RuAgF6 (P-31c), O substituting for F, 2.78% O; PBEsol; unit-cell edge length a: 5.245 Å; length of lattice vector c: 9.951 Å; average nearest-neighbor distance at the doped site: 1.740 Å; per-atom volume change ΔV/V0: -1.718 %
GeBi2Te4 (R-3m, #166), point defect Hf_Bi, site fraction 1/8; r²SCAN+rVV10; unit-cell edge length a: 4.347 Å; length of lattice vector c: 41.51 Å; average distance from the impurity site to the 6 nearest atoms: 2.919 Å; per-atom volume change ΔV/V0: -0.532 %
Rb2CN2 (C2/m); HSE06; unit-cell edge length a: 6.104 Å; b: 6.040 Å; length of lattice vector c: 6.044 Å
Ga2In4PAs5 (Pmm2, #25); r2SCAN; unit-cell edge length a: 4.177 Å; b: 4.185 Å; length of lattice vector c: 17.87 Å
TaTiCrC3 (Cm, #8); PBEsol; unit-cell edge length a: 15.36 Å; b: 3.070 Å; length of lattice vector c: 5.268 Å
GaSi3C3N (Pm), Ge substituting for C (site 2 of 3), 1 in 12; r2SCAN; unit-cell edge length a: 5.163 Å; b: 3.149 Å; length of lattice vector c: 5.436 Å; average distance from the impurity site to the 4 nearest atoms: 2.200 Å; per-atom volume change ΔV/V0: 5.068 %
Ni2RhIr (I-4m2, #119); r2SCAN; unit-cell edge length a: 3.621 Å; length of lattice vector c: 7.469 Å
chalcopyrite GaCuS2 (I-42d, #122), point defect Sn_Cu, site fraction 1/8; r2SCAN; unit-cell edge length a: 5.367 Å; length of lattice vector c: 10.71 Å; average distance from the impurity site to the 4 nearest atoms: 2.764 Å; per-atom volume change ΔV/V0: 3.656 %
NiIrY2 (P4/mmm, #123); PBEsol; unit-cell edge length a: 4.770 Å; length of lattice vector c: 3.349 Å
Pd3HfSc2Ge3 (Amm2, #38); r2SCAN; unit-cell edge length a: 3.867 Å; b: 11.70 Å; length of lattice vector c: 6.771 Å
AlCsSe2 (C2/c, #15); HSE06; unit-cell edge length a: 7.921 Å; b: 12.83 Å; length of lattice vector c: 6.060 Å; density ρ: 3.709 g/cm3; average nearest-neighbor distance: 2.753 Å; conventional unit-cell parameter β: 112.4 °
CuAgLa2 (Pmn2_1, #31); r2SCAN; unit-cell edge length a: 4.797 Å; b: 7.711 Å; length of lattice vector c: 5.802 Å
Bi4Ag3PdBa2 (P-4m2, #115), point defect Mg_Ag (4-fold site), with 16.7% magnesium; r2SCAN; unit-cell edge length a: 4.889 Å; length of lattice vector c: 12.05 Å; average distance from the impurity site to the 4 nearest atoms: 2.877 Å; per-atom volume change ΔV/V0: 0.154 %
Ga2In3P5 (I-4m2, #119); HSE06; unit-cell edge length a: 4.038 Å; length of lattice vector c: 28.78 Å; density ρ: 4.521 g/cm3; average nearest-neighbor distance: 2.466 Å; closest atom–atom distance: 2.402 Å
Y6Sb5Se (C2/m); r2SCAN; unit-cell edge length a: 7.529 Å; b: 13.02 Å; length of lattice vector c: 7.520 Å
ULi6O6 (R-3m, #166), point defect Na_Li, with 8.33% sodium; HSE06; unit-cell edge length a: 8.469 Å; length of lattice vector c: 7.442 Å; average distance from the impurity site to the 4 nearest atoms: 2.147 Å; per-atom volume change ΔV/V0: 3.454 %